First-principles data

Task: estimate the G₀W₀@r2SCAN + r2SCAN relaxation energies result for P on the O site in ferroelectric orthorhombic zirconia (lattice site of multiplicity 4 and Wyckoff letter a, bonded to 3 Zr and 1 O, bond lengths averaging 2.23 Å) (remark: an unsure finite-size correction; the host's gap may be too narrow; not converged with the cell's size; not checked against measurements).
Answer: transition level above valence band (+5/+3) 2.57 eV

Q: What does G₀W₀@r2SCAN + r2SCAN+rVV10 relaxation energies give for Zn on Mo's site in 2H-MoSe2 [P63/mmc] (remark: a charge may not be stable; not converged with the cell's size; not checked against measurements)?
A: The transition level above valence band (+1/0) is 0.06 eV.

Q: What does r2SCAN meta-GGA give for Ge on Al's site next to a vacancy of N in wurtzite AlN [P63mc] (in its lowest form at each charge) (remark: its two charges lie on unlike sites or axes; not checked against measurements)?
A: The transition level above valence band (+1/0) is 2.91 eV, the pressure coefficient of the transition level's height above the valence band (+1/0) is 4 meV/GPa and the pressure coefficient of the transition level's depth below the conduction band (+1/0) is 39 meV/GPa.

Q: What does HISS give for W on the Ga site in monoclinic IGZO (InGaZnO4) [P2/m] (no cation disorder, net spin moment per supercell 0 μB in charge state +3 and 1 μB in charge state +2) (remark: this method missed its lab check)?
A: The transition level above valence band (+3/+2) is 2.58 eV and the transition level below conduction band (+3/+2) is 1.46 eV.

Task: estimate the dielectric-dependent range-separated hybrid r2SCAN result for N on S's site beside a vacancy of S across the layer in free-standing monolayer 2H-MoS2 (remark: such values missed their lab check).
Answer: transition level above valence band (+1/0) 1.02 eV, transition level below conduction band (+1/0) 1.73 eV, transition level relative to the vacuum level (+1/0) -5.63 eV, transition level above valence band (0/-1) 1.94 eV, transition level below conduction band (0/-1) 0.81 eV and transition level relative to the vacuum level (0/-1) -4.72 eV

Q: What does HSE06 + a hydrogenic model with r2SCAN's band mass give for a K interstitial defect in B3 aluminum arsenide (remark: a lower state may be missing; this method missed its lab check)?
A: The transition level above valence band (+1/0) is 2.05 eV and the transition level below conduction band (+1/0) is 0.04 eV.

Q: What does dielectric-dependent range-separated hybrid r2SCAN give for N interstitial impurity inside a free-standing trigonal-prismatic (2H) MoTe2 monolayer (remark: the same atoms are lower as another defect; such values missed their lab check)?
A: The transition level above valence band (+1/0) is 0.45 eV, the transition level below conduction band (+1/0) is 1.46 eV and the transition level relative to the vacuum level (+1/0) is -4.95 eV.

Q: What does DD-r2SCAN give for Mn on Hf's site in monoclinic HfO2 [P21/c] (net spin 4 μB at charge +1 and 3 μB at charge 0) (remark: the spin is unsure; the host itself traps this carrier about as well)?
A: The transition level above valence band (+1/0) is 1.01 eV and the transition level below conduction band (+1/0) is 5.57 eV.